First-principles data

Calculations on BaMgAsH in P3m1 with DFT-HSE06 yield a calculated direct band gap of 2.930 eV. With HISS, we obtain for rhodium replacing platinum (Rh_Pt) (next to 10 Pt and 2 Ru) in Pt8Ru in I4/mmm (1 in every 24 substituted) a N(E) within ~0.4 eV of E_F of 0.902 states/eV per atom. With BEEF-vdW, we obtain for Y4CTe2 in C2/m (remark: doubtful: it includes the strain energy of another functional's geometry) a formation energy per atom of -0.9 eV atom⁻¹. Calculations on silicon replacing phosphorus (Si_P) (site 2 of 2) in Sn2Cd2P3Sb in C2 (1 in every 12 substituted) with DFT-HSE06 yield a substitution energy of 1.6 eV. Calculations on a neutral Ni-on-Si antisite (next to 5 Ni, 2 Ru and 6 Si) in RuNi3Si4 in R3 (32-atom cell) with optB86b-vdW yield a N(E) within ~0.4 eV of E_F of 0.320 states/eV per atom. With DFT-PBEsol, we obtain for neutral antisite gallium on the scandium sublattice (Ga_Sc) (8-fold site) in GaCu2PdSc4 in R-3m (32-site supercell) a N(E) within ~0.4 eV of E_F of 0.711 states/eV per atom. With rVV10, we obtain for ordered HfTe0.5Se2.5 in Pm a compression modulus of 39 GPa. With r2SCAN+SOC, we obtain for a neutral arsenic vacancy (V_As) in Y6As2PS3 in P-1 (36-atom cell, chemical potentials of the pure elements) (remark: doubtful: it includes the strain energy of another functional's geometry) a ΔE_f of 4.0 eV. With DFT-HSE06, we obtain for the (001) surface plane of Al6Ir5 in Immm (12.7 Å thin film) a N(E) within ~0.2 eV of E_F of 0.227 states/eV per atom. Calculations on Sb substituting for Si in Sn2GeSi in P-6m2 (1 in 8) with optB86b-vdW (remark: doubtful) yield a N(E) within ~0.4 eV of E_F of 0.194 states/eV per atom. With DFT-PBEsol, we obtain for Y4InGaO in Pm a cell volume per atom of 25 Å^3/atom. Calculations on silver replacing silicon (Ag_Si) in Mn5Si3-type Ti5Si3 (1 in every 12 substituted) with rev-vdW-DF2 (remark: doubtful: it includes the strain energy of another functional's geometry) yield a substitution energy of 2.9 eV. With r2SCAN-L, we obtain for V3C2 in P4/mbm a cell volume per atom of 9 Å^3/atom. Calculations on a neutral cadmium vacancy (V_Cd) (site 5 of 5) in Cd5Mg2STe6 in Cm (28-atom cell, chemical potentials of the pure elements) with DFT-r2SCAN yield a ΔE_f of 3.3 eV. In the lab, bulk GeS2 (phase not stated) shows a band gap of 3.4 eV. With N12-SX, we obtain for the (100) surface of GeS2 in Fdd2 (11.9 Å film) (remark: doubtful: the cells may differ in a second way, such as a distortion that only some of them made, so their differences needn't come from the stated change) a calculated energy band gap of 2.8 eV. With DFT-r2SCAN, we obtain for a neutral Ti-on-In antisite in Hf2TiInC in P4/mmm (30-atom cell, from the pure elements) a ΔE_f of 0.8 eV.